## IrYF6 (R-3)
r2SCAN+SOC results
calculated band gap: 2.47 eV